According to rev-vdW-DF2, CH adsorbed on Al/Sc-terminated Al3Sc(111) (surface cell area 1.16 nm²) (remark: lies above a mixture of thinner and denser layers in rev-vdW-DF2) has a WF at 5.2 per nm² of 3.97 eV and an average net Bader charge on each adsorbate at 5.2 nm^-2 of -2.12 e. According to rev-vdW-DF2, an adlayer of Cp on W(110) (1.78 nm² cell) has a WF at 3.9 per nm² of 3.63 eV and an average net Bader charge on each adsorbate at 3.9 nm^-2 of -1.16 e. According to rev-vdW-DF2, N(CH3)2 adlayer/MoSi2(10-11) (hexagonal phase, Si-terminated) (surface cell area 1.07 nm²) has a WF at 0.9 per nm² of 4.14 eV, an average net Bader charge on each adsorbate at 0.9 nm^-2 of -0.76 e, a WF at 1.9 per nm² of 3.65 eV, an average net Bader charge on each adsorbate at 1.9 nm^-2 of -0.75 e, a WF at 2.8 per nm² of 3.25 eV and an average net Bader charge on each adsorbate at 2.8 nm^-2 of -0.77 e. According to r2SCAN+rVV10, initially bare Cu(111), after adsorbing 9.1 N per nm² (0.66 nm² cell) (remark: a rebuilt layer, which a real surface needn't reach; this method missed its lab check on level shifts) has a work function of 5.01 eV and a work function shift with respect to the unmodified surface of 0.06 eV. At the rev-vdW-DF2 level, an adlayer of CH2CHCH2 on Mo(321) (1.11 nm² cell) (remark: a forced packing, past saturation) shows a WF at 8.1 per nm² of 3.96 eV and an average net Bader charge on each adsorbate at 8.1 nm^-2 of -0.67 e. At the DFT-r2SCAN level, a free-standing (100) nanofilm (thickness 0.46 nm) of ZrN (zirconium(III) nitride) (Fm-3m) (2 ML thick) (remark: this method missed its lab check on elements' work functions) shows a work function of 2.54 eV. According to DFT-r2SCAN, a free-standing 0.61 nm thick (110) film of NiAl (Pm-3m) (3 atomic layers, with 8.6 Cl atoms/nm² adsorbed in an ordered layer on the top face) (remark: this method missed its lab check on elements' work functions) has a WF (avg. of top and bottom faces) of 4.69 eV. According to rev-vdW-DF2, a PhEt overlayer on Ru(10-15) (1.69 nm² cell, PhEt: ethylbenzene) has a WF at 0.6 per nm² of 4.27 eV, an average net Bader charge on each adsorbate at 0.6 nm^-2 of -0.32 e, a WF at 1.2 per nm² of 3.91 eV, an average net Bader charge on each adsorbate at 1.2 nm^-2 of -0.27 e, a WF at 1.8 per nm² of 3.60 eV and an average net Bader charge on each adsorbate at 1.8 nm^-2 of -0.40 e.